crystal & symmetry & case & functional & remark & result \\
\hline
ZnSnSb2 & I-42d & Pd substituting for Zn, 1 in 10 & DFT (r2SCAN) & doubtful & substitution energy 0.38 eV \\
NbW2 & P-3m1 & (10-10) surface, 15.6 Å film & PET-MAD-S 1.6 (machine-learned potential) & - & surface energy 3.39 J/m² \\
orthorhombic ZrSe5 & Cmcm, no. 63 & - & vdW-DF2 & - & energy of formation -0.66 eV per atom \\
orthorhombic LaInO3 & Pnma, no. 62 & As(O) defect (3-fold site), substitution level 1/24 & DSH & - & calculated gap between filled and empty levels 2.148 eV; net spin moment of the cell 1 μB; largest spin moment on one atom 0.437 μB \\
Ba3Pd2Cu2 & C2/m & (010) surface, 4.4 Å film & DFT (PBEsol) & - & density of states within about 0.2 eV of the Fermi level 0.536 states/eV per atom \\
cubic KVCl6(110) surface & F-43m, no. 216 & 17.0 Å thick film & DFT (r2SCAN) & - & surface energy 0.06 J/m² \\
orthorhombic TiTa2NiSi4 & Pmm2, no. 25 & - & PBEsol+DMFT & - & largest lasting moment of a d shell in the paramagnet 0.173 μB; largest instantaneous moment of a d shell 1.611 μB \\
hexagonal Nb2V3Rh & P63/mmc, no. 194 & - & PET-OMat-S (machine-learned potential) & - & elastic constant C44 60.12 GPa; Poisson's ratio (Hill average) 0.345 \\
WPd8 & I4/mmm & (110) surface, 17.4 Å film & TASK & - & work function 4.25 eV \\
TiPdNiAu & - & (100) surface slab, ca. 8 Å thick, outermost gold exchanged for copper & DFT (r2SCAN) & doubtful: the cells may be in different spin or electronic states, so their differences needn't come from the stated change & work function 4.25 eV \\
orthorhombic AgBiSBr2 & Cmcm, no. 63 & As(S) defect, substitution level 1/6 & PET-OMAD-S (machine-learned potential) & doubtful: it includes the strain energy of another functional's geometry & substitution energy 1.23 eV \\
Nb2Co & I4/mcm & (101) surface, 7.7 Å film & r2SCAN+rVV10 & - & surface energy 3.02 J/m² \\
rhombohedral MgCd2ZnS4(11-20) surface & R3m, no. 160 & 8.0 Å thick film & DFT (PBEsol) & - & ionization potential 6.14 eV \\
rhombohedral HgInPSe(11-20) surface & R3m, no. 160 & 8.4 Å thick film & BEEF-vdW & - & electron affinity 4.62 eV \\
Ti2Cr2AlC3 & P63/mmc & Mn substituting for Cr, 8.33% Mn & DFT (r2SCAN) & - & density of states within about 0.4 eV of the Fermi level 0.342 states/eV per atom; spin polarisation near the Fermi level 26.79 %; net spin moment of the cell 23.9 μB; largest spin moment on one atom 2.599 μB \\
monoclinic B4PAs2Sb(010) surface & Cm, no. 8 & 8.5 Å thick film & DFT (PBEsol) & - & ionization potential 5.22 eV \\